When Ta on Ga's site in luzonite Ga3AlAs4 (P-43m) (an ordered alloy) is calculated with DD-RSH-CAM (remark: spin-orbit coupling matters here, and is left out; less sure for a partly filled d or f shell; a charge may not be stable), the transition level above valence band (+2/+1) is 0.22 eV and the transition level below conduction band (+2/+1) is 1.67 eV. We ran HSE06 on an iridium-on-boron substitution (Ir_B) in cubic BN (remark: spin-orbit coupling matters here, and is left out; less sure for a partly filled d or f shell; a charge may not be stable; the host's gap may be too narrow) and found that its transition level above valence band (-1/-2) is 5.54 eV and its transition level below conduction band (-1/-2) is 0.25 eV. We ran HSE06 on Co on Mo's site beside a vacancy of Te in free-standing monolayer 2H-MoTe2 (remark: such values missed their lab check) and found that its transition level above valence band (+2/+1) is -0.17 eV, its transition level below conduction band (+2/+1) is 1.74 eV, its transition level relative to the vacuum level (+2/+1) is -5.39 eV, its transition level above valence band (+1/0) is 0.23 eV, its transition level below conduction band (+1/0) is 1.34 eV and its transition level relative to the vacuum level (+1/0) is -4.98 eV. We ran HSE06 on a pair made of a phosphorus-on-silicon substitution and a missing silicon atom (P_Si–v_Si) in α-quartz SiO2 (P3_221) (spin state with total moment 1 μB for defect charge 0 and 0 μB for defect charge -1, metastable form of the defect at charge 0) and found that its transition level above valence band (0/-1) is 2.07 eV and its transition level below conduction band (0/-1) is 5.75 eV. We ran r2SCAN on Li on Mg's site next to N on O's site in MgO (Fm-3m) (in its lowest form at each charge) (remark: not checked against measurements) and found that its transition level above valence band (+3/0) is 0.27 eV, its pressure coefficient of the transition level's height above the valence band (+3/0) is -28 meV/GPa and its pressure coefficient of the transition level's depth below the conduction band (+3/0) is 89 meV/GPa. We ran HSE06 on carbon in an interstitial position (C_i) in ferroelectric LiTaO3 (remark: a lower state may be missing; the host's gap is unsure; this method missed its lab check) and found that its transition level above valence band (+4/0) is 4.00 eV and its transition level below conduction band (+4/0) is 1.42 eV. When a rhenium-on-hafnium substitution (Re_Hf) in ordered Hf0.5Zr0.5O2 (P-1) (alloy with ordered site occupancies) is calculated with G0W0 from r2SCAN + r2SCAN relaxation energies (remark: spin-orbit coupling matters here, and is left out; less sure for a partly filled d or f shell; the host's gap may be too narrow; not converged with the cell's size; not checked against measurements), the transition level above valence band (+3/+2) is 1.33 eV. We ran r2SCAN on borosilicate glass with 4 B per 15 Si and one extra Rh atom (cell average, taking the minimum-energy configuration from each cell) (remark: not checked against measurements; the glass is a bond-switching model; inside a band) and found that its transition level above valence band (+3/+2) is -1.40 eV. We ran dielectric-dependent range-separated hybrid r2SCAN on Si_Se in free-standing monolayer 1T-SnSe2 (remark: the same atoms are lower as another defect; such values missed their lab check) and found that its transition level above valence band (0/-2) is 2.41 eV, its transition level below conduction band (0/-2) is -0.05 eV and its transition level relative to the vacuum level (0/-2) is -4.63 eV. When a pair made of a sulfur-on-oxygen substitution and hydrogen in an interstitial position (S_O–H_i) in monoclinic HfO2 (P2_1/c) (energetically preferred configuration in each charge state) is calculated with HSE06 (remark: not checked against measurements), the transition level above valence band (+3/+1) is 1.85 eV, the pressure coefficient of the transition level's height above the valence band (+3/+1) is -14 meV/GPa and the pressure coefficient of the transition level's depth below the conduction band (+3/+1) is 15 meV/GPa. We ran HSE06 on a pair made of a molybdenum-on-indium substitution and an oxygen interstitial (Mo_In–O_i) in cubic In2O3 (energetically preferred configuration in each charge state) (remark: not checked against measurements) and found that its transition level above valence band (+1/0) is 2.32 eV, its pressure coefficient of the transition level's height above the valence band (+1/0) is -3 meV/GPa and its pressure coefficient of the transition level's depth below the conduction band (+1/0) is 40 meV/GPa. When a tantalum-on-aluminum substitution (Ta_Al) in AlN (total spin moment of 0 μB in the +2 charge state and 1 μB in the +1 charge state) is calculated with HSE06, the transition level above valence band (+2/+1) is 3.35 eV and the transition level below conduction band (+2/+1) is 2.25 eV. When Rh on Ge's site in rutile GeO2 (P42/mnm) is calculated with DD-RSH-CAM (remark: less sure for a partly filled d or f shell; the host's gap may be too wide), the transition level above valence band (+1/0) is 1.23 eV, the transition level below conduction band (+1/0) is 3.96 eV, the transition level above valence band (0/-1) is 2.58 eV and the transition level below conduction band (0/-1) is 2.62 eV. When an yttrium-on-aluminum substitution (Y_Al) in MgAl2O4 spinel (Fd-3m) is calculated with DD-RSH-CAM (remark: the host's gap may be too wide), the transition level above valence band (+1/0) is 1.47 eV, the transition level below conduction band (+1/0) is 7.77 eV, the transition level above valence band (0/-1) is 8.95 eV and the transition level below conduction band (0/-1) is 0.29 eV. When a vacancy of Mo in free-standing monolayer MoS2 (2H) under 4% biaxial tension is calculated with rev-vdW-DF2 (remark: its spin or shape changed in this method; such values missed their lab check), the transition level above valence band (+1/0) is -0.40 eV, the transition level above valence band (0/-1) is 0.49 eV and the transition level below conduction band (0/-1) is 0.41 eV. We ran HSE06 on a cerium-on-gallium substitution (Ce_Ga) in ordered Ga0.125Al0.875N (Cm) (alloy with ordered site occupancies) (remark: less sure for a partly filled d or f shell; the host's gap may be too narrow; not checked against measurements) and found that its transition level above valence band (+1/0) is 2.52 eV and its transition level below conduction band (+1/0) is 2.71 eV.